[ωB97M-V//ωB97X-D3(BJ)] gaseous Cr(CO)4(PH3)⁺, quartet, cation of: tetracarbonyl(phosphine)chromium (remark: a ground state's spin is unsure): electronic energy of the doublet relative to the quartet = 0.16 eV
[r²SCAN-D4//ωB97X-D3(BJ)] gaseous Fe(cod)⁻, quartet, anion of: (1,5-cyclooctadiene)iron (remark: the doublet is spin-contaminated, so the true gap may differ much; a ground state's spin is unsure; more diffuse functions might bind the anion more): electronic energy of the doublet relative to the quartet = 0.20 eV